gaseous CoCp(OH2), name: aqua(cyclopentadienyl)cobalt / ωB97M-V//ωB97X-D3(BJ) / 2S+1 (ground state): 3
baddeleyite (zirconium oxide), C$_{\mathrm{O}}$ center, charge -2, at a 4-fold site of O, C1 symmetry, local vibrational mode: the only one / PBEsol at r2SCAN's lattice (remark: its lab check passed, but had no case like this; may lie within the host's longitudinal optical band) / ω$_{harm}$: 801 cm⁻¹
H_i near the a-HfO$_{2}$/a-SiO$_{2}$ interface, site in a-SiO$_{2}$ at 2.5 Å from interface no. 2, bound to 1 O in the +1 state and to 1 Si in the -1 state / TASK (remark: one site in one model; shallow levels aren't counted; includes a wider rearrangement of the stack) / most stable defect charge state with the Fermi energy at the amorphous HfO$_{2}$ valence-band edge: 1 e / thermodynamically stable charge state for E$_{F}$ at the a-HfO$_{2}$ CBM: -1 e
substitutional Cl at the Rh site of the Σ5 (310)[001] symmetric tilt grain boundary in CsCl-type RhAl, areal solute density 1/0.84 nm⁻² / DFT (r2SCAN) (remark: not checked against measurements) / Rice-Wang strengthening energy per solute atom (positive = strengthening, negative = embrittling), solute in its most stable site on either fracture surface: -4.32 eV / solute-induced change in work of separation, with the solute at its most stable site on either fracture surface: -0.82 J m⁻² / E$_{seg}$^FS (substitutional in bulk RhAl → lowest-energy site on either fracture surface, negative = bound): -6.89 eV
gas-phase reaction GeCl3(SH) → GeCl3 + SH / a collision-limit estimate on CCSD(T)//PBE0-D3(BJ) (remark: not checked against measurements) / log10 of the upper limit to the high-pressure-limit rate constant (s⁻¹) at 200 °C: -16.5 / log10 of the upper limit to the high-pressure-limit rate constant (s⁻¹) at 300 °C: -10.5 / log10 of the upper limit to the high-pressure-limit rate constant (s⁻¹) at 400 °C: -6.4
gas-phase reaction NiI2 + NH3 → NiI(NH2) + HI / CCSD(T)//PBE0-D3(BJ) (remark: not checked against measurements; the program warned about an electronic state) / heat of reaction at 298 K (ΔH, negative if exothermic): 82.7 kJ mol⁻¹
reaction H2* → 2 H* on Si-terminated tetragonal MoSi2(112) precovered with 16.9 Si per nm², surface cell area 1.24 nm² / harmonic transition-state theory on rev-vdW-DF2 (remark: this method missed its lab check on clean surfaces' barriers; the layer has a lower arrangement that the search missed; the surface itself rearranges; counts from the reactant's rearranged layer) / log10 γ at 300 °C, γ = reaction probability per gas-surface collision: -7.5
bare TiN (100) substrate, surface Ti atom (bonded to 5 N, and to O of the adsorbate; 0.1 Å below the adsorbate-free surface's top heavy atom) beside intact adsorbed H2O, adsorbed at a surface density of 0.86 × 10¹⁴ per cm² / r2SCAN ΔSCF on r2SCAN+rVV10 geometries (remark: its lab check passed, but had no case like this) / Ti 2p3/2 binding energy shift relative to the substrate peak: 0.14 eV / Ti 2p3/2 XPS shift due to initial-state effects, measured from the substrate's own peak: 0.23 eV / final-state contribution to the Ti 2p3/2 core-level shift relative to the substrate peak: -0.09 eV
isolated system of one neutral beryllium atom and one neutral chlorine atom, lowest-energy state found, with respect to the isolated atoms / scalar-relativistic LDA (remark: not checked against measurements) / two-body interaction energy at 0.7 Å separation: 82.22 eV / two-body interaction energy at 0.8 Å separation: 54.61 eV / two-body interaction energy at 0.9 Å separation: 35.01 eV / two-body interaction energy at 1 Å separation: 20.84 eV / two-body interaction energy at 1.1 Å separation: 11.08 eV / two-body interaction energy at 1.2 Å separation: 4.632 eV
three-coordinated Si dangling-bond site (all three neighbours O) near the interface of SiO$_{2}$ on a Si(001) substrate, interface model 4, 3.3 Å into the amorphous SiO2 from interface 1, total charge 0, reaction: Si• + H2 → Si-H + H / DFT (r2SCAN) (remark: one path at one site in one model; the same calculation in HSE06 missed its lab check) / E$_{TS}$ − E$_{IS}$: 0.51 eV
amorphous Si3N4 with 4.3 NH2 and 4.3 NH per nm², reaction N-H* + Ru(tmm)(CO)3 → N-Ru(CO)3(tmm·H)* (Ru(tmm)(CO)3 = tricarbonyl(trimethylenemethane)ruthenium) at a full inhibitor layer of CF3COOH (bound by CF3COOH + NH2* → C2O2F3* + NH3; 3.4 per nm²), less one molecule per cell,, 1.16 nm² cell, gas at 10 Pa / transition-state theory on r2SCAN+rVV10 (remark: not checked against measurements; from a constrained structure, not a true saddle; its edge-sharing tetrahedra may be unusually reactive; one patch of a glass that a learned potential made; the slab has a lower form; the true top may be higher; with estimated vibrations) / activation energy for reaction out of the adsorbed state from the Arrhenius equation at 250 °C: 1.15 eV / log10(ν / s⁻¹) of the reaction out of the adsorbed state at 250 °C: 13.2 / log10[k(250 °C)/s⁻¹] for the adsorbed precursor state reacting: 2.1 / log10 k$_{r}$ (reverse reaction, k$_{r}$ in s⁻¹) at 250 °C: 8.5 / log10(r$_{fwd}$ / s⁻¹) per site at 250 °C, reverse reaction neglected: -4.9
amorphous Ta36Al24N40, melt-quenched / DFT-PBEsol (remark: a learned potential made the glass) / smallest distance between two aluminum atoms: 2.50 angstrom / shortest Al–Ta nearest-neighbor distance: 2.51 angstrom / shortest Al–N nearest-neighbor distance: 1.79 angstrom / smallest distance between two tantalum atoms: 2.66 angstrom / shortest Ta–N nearest-neighbor distance: 1.93 angstrom / smallest distance between two nitrogen atoms: 2.41 angstrom
amorphous In-Ga oxide (In:Ga = 3:1), In atom (bonded to 5 O at 2.09 to 2.32 Å), defect-free, quenched sample 4 / DFT (r2SCAN) (remark: such values missed their lab check, which had only other elements; a learned potential made the glass) / C_Q(¹¹⁵In): -131 MHz / EFG asymmetry parameter η: 0.36
bare Ru(0001) slab, C atom (in C9H15Pt; bonded to H, 2 C and Pt, and to Ru of the surface; C-C 1.46 to 1.48 Å, C-Pt 2.42 Å, C-surface Ru 2.24 Å; one of 2 alike) of the adsorbed product of the step Pt(MeCp)Me3 → C9H15Pt* + H* (Pt(MeCp)Me3 dissociates at a C-H bond of the ring's methyl), adsorbed at a surface density of 0.99 × 10¹⁴ per cm² / r2SCAN+rVV10 (remark: the product may have lower forms) / r(C-H): 1.08 angstrom / height above the topmost non-hydrogen atom of the adsorbate-free surface: 2.2 angstrom
WH adsorbed on the W (110) facet / rev-vdW-DF2 / shortest W-W bond length at the adsorbate/surface interface: 2.46 angstrom / shortest adsorbate-to-substrate H–W bond distance: 1.86 angstrom / W–H bond length in the adsorbate: 1.90 angstrom
single Pd atom on unsupported pristine trigonal-prismatic (1H) monolayer MoS$_{2}$ at 2% equibiaxial tensile strain / RPBE on r2SCAN+rVV10 geometries (remark: the same calculation in r2SCAN+rVV10 missed its lab check) / E$_{sheet}$ + E$_{free}$ atom − E$_{sheet}$+atom at the most stable site: 1.65 eV / E$_{TS}$ − E$_{free}$ atom for penetration through the sheet: 3.00 eV
free-standing (001) slab of polar orthorhombic (Pca21) HfO$_{2}$ with 6 cation layers, polar axis [001], 1×2 slab with 2 OH⁻ added to the positively poled face and 2 H⁺ to the negatively poled face, 2 Hf replaced by Sm and 1 O removed per 52 Å² cell, Sm in the outermost cation layer of the positively poled face / r2SCAN+rVV10 (remark: not checked against measurements; includes a lasting rearrangement of the host) / average effective coordination number of Sm: 6.05 / average length of the bonds formed by samarium: 2.375 angstrom / average q$_{Bader}$(Sm): 2.17 e / nearest-neighbor Sm–Sm distance: 3.59 angstrom / smallest separation between samarium and a vacant oxygen site: 2.36 angstrom / mean change in the vectors of bonds distant from the dopant sites: 0.02 angstrom
tetragonal (P42/nmc) ZrO2 with uncompensated vacancies on 3.12% of the O sites, clamped to the polar phase's (111) plane at -2% biaxial strain, in its own lowest orientation, Zr32O62 cell / r2SCAN+rVV10 / Z*(Zr), mean: 5.32 e / Z*(O), mean: -2.75 e
titanium monoaluminide (TiAl) (space group P4/mmm), H bound to the Al vacancy / r2SCAN+rVV10 on rescaled r2SCAN geometries (remark: not checked against measurements; run without spin, though r2SCAN would give the crystal moments) / common logarithm of the vacancy content per matrix atom that puts half of the H in H–vacancy complexes at 100 °C: -9.7 / common logarithm of the vacancy content per matrix atom that puts half of the H in H–vacancy complexes at 400 °C: -5.6 / common logarithm of the vacancy content per matrix atom that puts half of the H in H–vacancy complexes at 800 °C: -3.7
amorphous In2O3, In atom (bonded to 5 O at 2.02 to 2.19 Å), defect-free, quenched sample 4 / DFT (r2SCAN) (remark: such values missed their lab check, which had only other elements; a learned potential made the glass; the sign means little, as η is near 1) / C_Q(¹¹⁵In): -187 MHz / EFG asymmetry parameter η: 0.92
Lu$_{3}$Ni$_{7}$B$_{2}$ (space group P6$_{3}$/mmc), r2SCAN-relaxed structure / PBEsol + Boltzmann transport with a constant mean free path (remark: the same calculation in r2SCAN missed its lab check) / 295 K ordinary Hall coeff. (low field, B along a, − for electrons, + for holes): -3.83 ×10⁻¹⁰ m³/C / low-field ordinary R$_{H}$ (295 K, H ∥ c): -2.25 ×10⁻¹⁰ m³/C / orientationally averaged weak-field ordinary Hall coefficient at 295 K: -3.30 ×10⁻¹⁰ m³/C
polar orthorhombic (Pca21) ZrO2 with Mg on 3.12% of the cation sites and compensating vacancies on 1.56% of the O sites, (111) film at +1% biaxial strain, one quasi-random Zr31MgO63 cell, uniform polarization reversal with oxygen crossing the cation planes, through Pbcm / DFT (LDA) (remark: not checked against measurements) / ferroelectric switching energy barrier: 136.5 meV per formula unit / E$_{reversed}$ − E$_{initial}$ (dopants fixed in place): -0.3 meV per formula unit / spontaneous polarization P$_{s}$ (half the switched charge along c): 66.9 μC/cm2
monoclinic hafnium dioxide, N$_{\mathrm{O}}$-N$_{\mathrm{O}}$ pair, charge +1, spin 1/2, on the O site with 3 Hf at a mean 2.08 Å and the O site with 3 Hf at a mean 2.08 Å, about C1 symmetry, nucleus: O with 3 Hf at 2.05 to 2.11 Å, 2.72 Å from the atom with the most spin / PBEsol on HSE06 geometries / ¹⁷O isotropic hyperfine coupling constant: -5.90 MHz / ¹⁷O dipolar hyperfine coupling T (A∥ = a$_{iso}$ + 2T): -3.89 MHz / quadrupolar coupling constant χ of oxygen-17: -0.67 MHz / spin-up minus spin-down electron count in the atom's Voronoi cell: 0.024 electrons
oxygen interstitial (O_i) in amorphous In-Zn oxide with In:Zn = 1:1, charge -1, with O bonded to Zn at 2.09 Å, Zn at 2.13 Å, Zn at 2.13 Å, In at 2.18 Å / DFT (r2SCAN) (remark: a learned potential made the glass) / atoms-in-molecules (AIM) charge on that oxygen atom: -1.04 e